Compound, Space group, System, Method, DOS within ~0.4 eV of EF [states/eV per atom]
PdW₁₅, Cmmm, dopant pair: middle, vdW-DF3-opt1, 0.592
NiCu₂Si, I4̄m2, "neutral Cu antisite on the Ni site, 32-atom host supercell", DFT-PBEsol, 0.399